Simulation summary

Compound & Symmetry & System & Functional & Result \\
\hline
V2AlC & P63/mmc & Cd migration by the interstitial mechanism & DFT-r2SCAN & transition-state cadmium magnetic moment 0 μ_B; V$_{rel}$ (saddle point) 21.8 Å3; closest Cd-Al contact in the saddle-point configuration 2.29 Å; closest Cd-V contact in the saddle-point configuration 2.63 Å \\
Ti$_{2}$AlC & P6$_{3}$/mmc, no. 194 & interstitial Cd (Cd$_{\mathrm{i}}$) diffusion & DFT-r2SCAN & transition-state cadmium magnetic moment 0 μ_B; V$_{rel}$ (saddle point) 17.3 Å3; closest Cd-Al contact in the saddle-point configuration 2.42 Å; closest Cd-Ti contact in the saddle-point configuration 2.80 Å \\